DFT results

At the DFT (r2SCAN) level, a neutral P-on-Co antisite in CoRuP2 (space group P21/m) (32-atom cell) shows a largest atomic shift in the host crystal of 0.356 Å.
According to DFT (PBEsol), a neutral Ag vacancy (site 1 of 3) in LaAg5Zn7 (space group C2) (26-atom cell) has an average nearest-neighbor outward relaxation at the defect site of -0.148 Å and a largest atomic shift in the host crystal of 1.517 Å.
At the DFT (PBEsol) level, Ag4Mg2Sr (space group I4/mmm) shows a density of electronic states g(E) within roughly 0.4 eV on either side of the Fermi level of 0.365 states/eV per atom.
According to r²SCAN+D3(BJ)-ATM, Sn4ZnRh2 (10-11) (space group R-3m) (3.7-Å-thick slab) has a work function φ of 4.34 eV.